tricopper germanide (Cu3Ge) (#139) | r²SCAN | unit-cell parameter a 3.683 Å | unit-cell parameter c 7.295 Å | D_calc 8.838 g/cm3 | mean nearest-neighbour distance 2.592 Å | minimum nearest-neighbour distance 2.592 Å